DFT results

| Compound | Case | Theory | Remark | Result |
|---|---|---|---|---|
| amorphous HfO2 with 6.7 OH/nm² | reaction O-H* + MoCl5 → O-MoCl4* + HCl at a full inhibitor layer of acetylacetone (enol) (bound by Hacac + OH* → C5H7O2* + H2O; 3.3 per nm²), 1.19 nm² cell | HSE06-D3(BJ)//r²SCAN+rVV10 | not checked against measurements; from a constrained structure, not a true saddle; one patch of a glass that a learned potential made | transition-state energy (relative to the separated reactants) -0.08 eV; shift of the transition-state energy by the inhibitor (inhibited less uninhibited surface, each at its best site) 2.28 eV |
| clean ruthenium (0001) surface | reaction Al(iBu)3 → Al(iBu)2* + iBu* (Al(iBu)3 = triisobutylaluminium) at a full inhibitor layer of (dimethylamino)trimethylsilane (bound by SiMe3(NMe2) → SiC5H14N* + ½ H2; 1.9 per nm²), less one molecule per cell,, 1.57 nm² cell | r²SCAN+rVV10 | not checked against measurements; from a constrained structure, not a true saddle | transition-state energy (relative to the separated reactants) -2.39 eV |
| clean tungsten (110) surface | reaction [C6H5O]* + HfCl4 → Cl* + [C6H5O]HfCl3* at a full inhibitor layer of phenol (bound by phenol → C6H5O* + ½ H2; 2.7 per nm²), 1.48 nm² cell | r²SCAN+rVV10 | not checked against measurements; the top may be a constrained point on the way into the layer | transition-state energy (relative to the separated reactants) -0.59 eV |
| clean copper (111) surface | reaction Ru(EtCp)2 → Ru(EtCp)* + EtCp* (Ru(EtCp)2 = bis(ethylcyclopentadienyl)ruthenium) at a full inhibitor layer of 1,3-diisopropylimidazol-2-ylidene (bound by IiPr → IiPr*; 1.3 per nm²), less one molecule per cell,, 1.48 nm² cell | optB88-vdW//r²SCAN+rVV10 | not checked against measurements | transition-state energy (relative to the separated reactants) 0.95 eV; activation barrier (from the adsorbed state) 2.31 eV; reaction energy (from the separated reactants to the adsorbed products) -0.51 eV |
| pristine (100) surface of TiN | reaction Ru(EtCp)(NC4H4) → C11H12NRu* + H* (by C-H scission, on the surface's metal atoms; Ru(EtCp)(NC4H4) = (ethylcyclopentadienyl)(pyrrolyl)ruthenium) at a full inhibitor layer of butanethiol (bound by BuSH → C4H9S* + ½ H2; 5.6 per nm²), 1.78 nm² cell | r²SCAN+rVV10 | not checked against measurements; a structure isn't fully relaxed; from a constrained structure, not a true saddle; the inhibitors move aside, over an unknown barrier; the reference layer relaxed to a lower form | transition-state energy (relative to the separated reactants) 5.88 eV; shift of the transition-state energy by the inhibitor (inhibited less uninhibited surface, each at its best site) 6.41 eV |
| amorphous SiO2 with 4.1 OH per nm² | reaction O-[C3H9Si]* + Cu(dmap)2 → O-Cu(dmap)* + [C3H9Si]dmap (Cu(dmap)2 = bis(1-dimethylamino-2-propoxo)copper) at a full inhibitor layer of (dimethylamino)trimethylsilane (bound by SiMe3(NMe2) + H* → SiC3H9* + C2H7N; 2.8 per nm²), less one molecule per cell,, 1.45 nm² cell | r²SCAN+rVV10 | not checked against measurements; an unconfirmed saddle; one patch of a glass that a learned potential made; the slab has a lower form | transition-state energy (relative to the separated reactants) 0.97 eV; activation barrier (from the adsorbed state) 2.09 eV |